First-principles data

Crystal	Symmetry	System	Theory	Remark	Result
UPdSb2	P4/nmm	+3% biaxial strain in the (001) plane	MS-PBEl	doubtful: the cells may be in different spin or electronic states, so their differences needn't come from the stated change	D(E) averaged from about 0.4 eV below to about 0.4 eV above EF 1.130 states/eV per atom; maximum spin magnetic moment on a single atom 2.063 μB
C5H2BrI2N	No. 14	-	vdW-DF3-opt1	-	E_form 0.06 eV atom⁻¹
TiCoSn	No. 189	-	PBEsol	-	E_form -0.39 eV atom⁻¹
Fe4N3	I4/mmm	spins alternating (100) planes	rMS-RPBEl	-	magnetic moment per atom 0.00 μB/atom